{"compound": "La3Rh2In3", "space_group": "C2/m", "method": "r²SCAN", "bulk elastic modulus [GPa]": 65}
{"compound": "kagome Fe3Sn2", "space_group": "R-3m", "method": "r²SCAN", "formation enthalpy [eV atom⁻¹]": 0.07}
{"compound": "BaAu6Sn2", "space_group": "P4/mmm", "method": "r²SCAN", "mean atomic volume [Å³/atom]": 22.7}
{"compound": "Sr2Pt2Sb", "space_group": "Immm", "method": "r2SCAN+rVV10", "bare intraband plasma frequency ħω_p [eV]": 3.58, "smallest eigenvalue of the unscreened plasma frequency tensor [eV]": 0.84, "lowest plasmon frequency [eV]": 11.43, "α_s (opaque sample) [%]": 50, "visible light transmittance of a 10 nm film [%]": 29, "width of the energy range where the principal components of Re ε differ in sign [eV]": 1.14}